With ωB97X-D3(BJ), we obtain for gaseous Mo(NtBu)F2⁺ (doublet, cation of: (tert-butylimido)difluoromolybdenum) a distance between the molybdenum and nitrogen atoms of 1.654 Å, a centre-to-ligand Mo–F distance of 1.814 Å, an angle F-Mo-F of 126 ° and a F–Mo–N interatomic angle of 107 °.